According to DFT (r2SCAN), La₂Pt₃Ge in Pmm2, #25 has a color coordinate L* of 75, an a* (CIELAB colour) of 1, a CIE 1976 b* coordinate of 5 and a chroma (C*ab) of 6.
According to DFT (r2SCAN), LiSr₂ReO₆ in I4/m, #87 has a mean Bader charge on lithium atoms of 0.91 e, a mean Bader charge on strontium atoms of 1.65 e, a mean Bader charge on rhenium atoms of 3.09 e and a mean Bader charge on oxygen atoms of -1.22 e.
At the DFT (r2SCAN) level, La2Ni3As in Fmmm shows a bare conduction-electron plasma energy Ep of 2.25 eV, a lowest of the three principal unscreened plasma energies of 2.01 eV, a lowest plasmon frequency of 13.04 eV, a negative of the ratio of the real to the imaginary part of the permittivity at 633 nm of 0.30, an opaque-surface solar absorptance α_sol of 42 % and a luminous transmittance T_lum for a 10 nm thin film of 27 %.
According to DFT (r2SCAN), NbPd4 in I4/m has a bulk modulus K of 205 GPa.
At the DFT (r2SCAN) level, Ca₂RhIr₃Sb₄ in P4̄m2, #115 shows a stiffness coefficient c11 of 152 GPa, a stiffness coefficient c12 of 88.3 GPa, a stiffness coefficient c13 of 110 GPa, a stiffness coefficient c33 of 191 GPa, a stiffness coefficient c44 of 29.7 GPa and a stiffness coefficient c66 of 15.9 GPa.
According to DFT (r2SCAN), YMn₄Ga₄Al₄ in I4/mmm, #139 has a magnetic moment at the Y site of -0.13 μ_B, a magnetic moment at the Mn site of 2.93 μ_B, a magnetic moment at the Ga site of -0.06 μ_B and a magnetic moment at the Al site of -0.08 μ_B.
According to DFT (r2SCAN), BaCu₂Ge₂ in I4/mmm, #139 has a reflectance at 450 nm of 50 %, a reflectance at 550 nm of 50 %, a reflectance at 633 nm of 47 % and a reflectance at 650 nm of 47 %.
According to r2SCAN+rVV10, Y8PtTe4Se3 in R-3m has an imaginary part of the dielectric constant due to interband transitions at 3 eV of 4.4 and an imaginary part of the dielectric constant due to interband transitions at 5 eV of 9.0.
According to hybrid DFT (HSE06), FeSb₃(PO₄)₆ in R3, #146 has a calculated band gap Eg of 4.60 eV.
At the DFT (r2SCAN) level, CaAu₁₀In in Pmmm, #47 shows a color coordinate L* of 81, an a* (CIELAB colour) of 4, a CIE 1976 b* coordinate of 5 and a chroma (C*ab) of 7.
According to DFT (r2SCAN), Sc₂CoZn in Cmcm, #63 has a worst-axis ρ0λ of 19.4 ×10⁻¹⁶ Ω m² and a transport spin polarisation of 72 %.
At the DFT (r2SCAN) level, Pd₅Cu₂Si in Pbam, #55 shows a worst-axis ρ0λ of 19.4 ×10⁻¹⁶ Ω m².
According to DFT (r2SCAN), K2CuRh3F12 in C2/m has a magnetic moment of 0.00 μB/atom.
At the r2SCAN+rVV10 level, Tl₃CrS₃ in P2₁/m, #11 shows a number of electrons in occupied 6s states per Tl atom of 1.7, a centroid of the occupied Tl 6s PDOS (E_VBM = 0) of -4.98 eV, a number of electrons in occupied 6p states per Tl atom of 1.1, a number of electrons in occupied 3d states per Cr atom of 4.7, a centroid of the occupied Cr 3d PDOS (E_VBM = 0) of -2.37 eV and a number of electrons in occupied 3p states per S atom of 4.7.
At the r2SCAN+rVV10 level, C12H14CuN4O4 in P21 shows a formation energy per atom of -0.28 eV/atom.
At the DFT (r2SCAN) level, MnPd₁₄Sb in P4/mmm, #123 shows a magnitude of ms(Mn) with SOC of 4.23 μ_B.
According to r2SCAN+rVV10, CsRbGeTeS₂ in C2/m, #12 has an electron effective mass of 1.50 m₀.
According to DFT (r2SCAN), Tb₃NiGe₂ in Pnma, #62 has a number of electrons in occupied 5d states per Tb atom of 2.1, an occupied Tb 5d band center relative to the Fermi level of -2.13 eV, a number of electrons in occupied 3d states per Ni atom of 8.9, an occupied Ni 3d band center relative to the Fermi level of -2.01 eV, a number of electrons in occupied 4s states per Ge atom of 1.4 and an occupied Ge 4s band center relative to the Fermi level of -8.57 eV.
At the DFT (r2SCAN) level, SrMg11Pt in C2/m (remark: metallic, and in good metals electrons carry most of the heat) shows a B/G ratio of 2.11, a longitudinal sound velocity of 4.79 km s⁻¹, a transverse sound velocity of 2.58 km s⁻¹, a mean sound velocity vm of 2.88 km s⁻¹, a Debye temperature (ΘD) of 301 K and a lower limit of lattice thermal conductivity of 0.68 W/(m K).
According to DFT (r2SCAN), Ag₅Al₇ in Pm, #6 has a mean Ag Bader volume of 20.0 Å^3 and a mean Al Bader volume of 13.8 Å^3.
According to DFT (r2SCAN), NbFeCoAl in F4̄3m, #216 has a number of electrons in occupied 3p states per Al atom of 2.5 and an occupied Al 3p band center relative to the Fermi level of -3.53 eV.
According to DFT (r2SCAN), ScCo₄Sb₂ in P4₂/mnm, #136 has a calculated band gap Eg of 0.00 eV.
At the DFT (r2SCAN) level, Na₂Te₄O₉ in P1̄, #2 shows a VB1–VB2 splitting of 0.11 eV.
At the r2SCAN shifted to the HSE06 gap level, Ba₄PdRe₂O₁₂ in C2/m, #12 shows a refractive index n (λ → ∞) of 2.37, a high-frequency relative permittivity of 5.62, a refractive index at 589 nm of 2.56, a Δn (long-wavelength limit) of 0.114, an optical anisotropy Δn (589 nm) of 0.166 and a direct-transition absorption onset at α = 1 × 10⁴ cm⁻¹ of 2.76 eV.
According to DFT (r2SCAN), HoTaO4 in C2/c (remark: 4f levels left out) has a calculated smallest direct band-gap energy Eg,dir of 4.82 eV, a calculated E_gap with SO coupling of 4.62 eV and a calculated lowest direct energy gap with spin–orbit effects of 4.78 eV.
According to DFT (r2SCAN), TaNb₆ in I4/mmm, #139 has a DOS(EF) of 1.35 per eV per atom.
At the r2SCAN+rVV10 level, C10H11ClCuN4O in P-1 shows a magnetic moment of 0.00 μB/atom.
According to DFT (r2SCAN), La2Ni2Ga3Sn in Cmmm has an electric field gradient (EFG) Vzz at lanthanum nuclei of 3.35 ×10²¹ V/m², a lanthanum electric field gradient (EFG) asymmetry parameter of 0.23, an abs(CQ) for La of 16.7 MHz, a max. NQR freq. (La) of 3.55 MHz, an electric field gradient (EFG) Vzz at nickel nuclei of -2.49 ×10²¹ V/m² and a nickel electric field gradient (EFG) asymmetry parameter of 0.24.
According to DFT (r2SCAN), Na2MgZrSe4 in P2/m has a cell volume per atom of 23.1 A^3/atom.
According to DFT (r2SCAN), Ba₄InSn₃ in Pmm2, #25 has a small-sphere absorption in water over the 400–700 nm range of 14 μm²/μm³ and a small-sphere absorption in water over the 700–1350 nm range of 4.1 μm²/μm³.
According to DFT (r2SCAN), Ag₃Au₁₂Sb in P4/mmm, #123 has a formation energy per atom of -0.01 eV/atom.
At the DFT (r2SCAN) level, NaCa2OsO6 in P21/c shows a worst-axis ρ0λ of 387 ×10⁻¹⁶ Ω m² and a transport spin polarisation of 100 %.